Calculated properties

GGA-PBEsol predicts that NaLi2YP2 (P-3m1) has a single-crystal elastic constant C13 of 23.01 GPa, a single-crystal elastic constant C33 of 53.94 GPa, a single-crystal elastic constant C44 of 54.49 GPa, a polycrystalline Poisson's ratio ν (Hill average) of 0.133, a polycrystalline longitudinal sound velocity of 6.051 km/s and a shear sound speed (polycrystalline) of 3.938 km/s.